crystal, symmetry, theory, bulk modulus B [GPa]
NdAl2Ge2, P-3m1, r²SCAN, 76
Zn4Ga, C2/m, r²SCAN, 73
CoInTiS3, P21/m, r²SCAN, 32
Sc2Ti4Al3C3, C2/c, r²SCAN, 128
ScTiMo2C3, "Cm, #8", r²SCAN, 196
Hf3Ru4Ge, "Pmmm, #47", r²SCAN, 216
VW, "Imma, #74", r²SCAN, 254
Ca2MnNbO6, "P21/m, #11", r2SCAN+U, 157